Computed values

r²SCAN run on ZrTi5Ga2C2 (Amm2) finished: mean distance from Zr to its 2 nearest neighbours = 2.291 Å
r²SCAN run on Zr2TiGaC (Cmcm) finished: mean distance from Zr to its 2 nearest neighbours = 2.273 Å